Simulation summary

| Crystal | Symmetry | Case | Method | Remark | Substitution energy [eV] |
|---|---|---|---|---|---|
| intermetallic Ti2NbAl9 | #139 | vanadium on the Ti site, 1 in every 8 substituted | MACE-MPA-0 (machine-learned potential) | - | 0.60 |
| β-calcium nitride | - | Zn on the Ca site, 1 in every 18 substituted | PET-OMat-S (machine-learned potential) | - | 1.33 |
| V6RhSi (vanadium rhodium silicide) | #200 | As on the Si site, 1 in every 4 substituted | SevenNet-0 (machine-learned potential) | - | -0.06 |
| intermetallic Zr5Ga4 | #193 | Ta on the Zr site (14-fold site), 1 in every 20 substituted | r²SCAN-L | doubtful: it includes the strain energy of another functional's geometry | 0.53 |
| Cs5KBi2 | P-6m2 | Rb substituting for K, 1 in 4 | MACE-MPA-0 (machine-learned potential) | - | -0.01 |
| intermetallic FeMnAl2 | #123 | Zn on the Fe site, 1 in every 8 substituted | optB86b-vdW | doubtful: it includes the strain energy of another functional's geometry | 1.28 |
| ilmenite NiTiO3 | R-3 | Mg substituting for Ni, 1 in 8 | PBEsol | not the ground state | -4.56 |
| CaLaPt4In2 | P-6m2 | Ag substituting for Pt (next to 3 Ca, 3 In, 1 La and 4 Pt), 1 in 16 | r²SCAN+rVV10 | doubtful | 0.98 |
| intermetallic La5Ru3Al2 | #199 | Fe on the Ru site, 1 in every 12 substituted | r2SCAN | - | 1.63 |
| alpha2-trititanium aluminide | - | Rh on the Al site, 1 in every 6 substituted | PET-OMat-S (machine-learned potential) | - | 0.24 |
| CuAl2O4 (copper aluminate) | #141 | C on the Al site, 1 in every 8 substituted | MACE-MPA-0 (machine-learned potential) | - | 6.56 |
| NaNb3O8 (sodium triniobate) | #59 | Ta on the Nb site (4-fold site), 1 in every 12 substituted | r2SCAN | doubtful: two programs disagree under PBEsol | -0.60 |
| NaCd4As3 (sodium cadmium arsenide) | #166 | Al on the Cd site (3-fold site), 1 in every 16 substituted | PET-OMAD-S (machine-learned potential) | - | -0.39 |
| Y2Pd5Si2 (yttrium palladium silicide) | #123 | As on the Si site, 1 in every 8 substituted | PBEsol | - | 0.32 |
| CaCu2Si (calcium copper silicide) | #194 | Ag on the Cu site, 1 in every 16 substituted | r2SCAN | - | 0.56 |
| intermetallic PtIn2 | #225 | Mo on the Pt site, 1 in every 8 substituted | PBEsol | doubtful | 3.39 |
| AgZnBi | C2/m | Sb substituting for Zn, 1 in 8 | HSE06 | doubtful: it includes the strain energy of another functional's geometry | 0.76 |
| NaCl-type scandium monoselenide | - | Nb on the Sc site, 1 in every 16 substituted | PET-MAD-S 1.6 (machine-learned potential) | - | 2.81 |
| Cu2ZnGeTe4 | #82 | Zr on the Zn site, 1 in every 4 substituted | TM | doubtful: it includes the strain energy of another functional's geometry | 0.35 |
| TlCu2InCl6 | R-3 | Ge substituting for In, 1 in 4 | PBEsol | - | 1.34 |
| Cs2InBiI6 (cesium indium bismuth iodide) | #148 | Pb on the Bi site, 1 in every 4 substituted | r2SCAN | doubtful | -0.59 |
| Mg2YPd3 | P4/mmm | La substituting for Y, 1 in 4 | PBEsol | - | 0.63 |
| Ni5Sb2 (nickel antimonide) | #2 | Sn on the Sb site (10-fold site), 1 in every 8 substituted | r2SCAN | - | 0.00 |
| FeSi-type RuSi | P213 | Tc substituting for Ru, 1 in 16 | r²SCAN+D3(BJ) | - | 0.36 |
| intermetallic Sr2Ag3ZnAl4 | #21 | In on the Ag site (4-fold site), 1 in every 9 substituted | PBEsol | - | -0.09 |
| Ba2ZrCrO6 (barium zirconium chromium oxide) | #225 | Nb on the Cr site, 1 in every 4 substituted | r²SCAN+rVV10 | - | -4.35 |
| Zr3Pd2Zn7 | C2/m | W substituting for Zr (15-fold site), 1 in 9 | optB88-vdW | doubtful: it includes the strain energy of another functional's geometry | 1.37 |
| lithium niobite (LiNbO2) | - | Ru on the Li site, 1 in every 8 substituted | PET-OMat-S (machine-learned potential) | - | 6.96 |
| Pd2Ge (palladium germanide) | #157 | Sb on the Ge site (site 2 of 2), 1 in every 9 substituted | GAM | doubtful: it includes the strain energy of another functional's geometry | 0.34 |
| Ca2Pd3Si (calcium palladium silicide) | #166 | Ga on the Si site, 1 in every 4 substituted | r2SCAN | - | 0.03 |
| Y3TaO7 (yttrium tantalum oxide) | #2 | Cl on the O site (site 1 of 7), 1 in every 28 substituted | r²SCAN+D3(BJ)-ATM | doubtful: it includes the strain energy of another functional's geometry | 3.59 |
| CaCoSi | P4/nmm | Au substituting for Co, 1 in 8 | r2SCAN | - | 0.59 |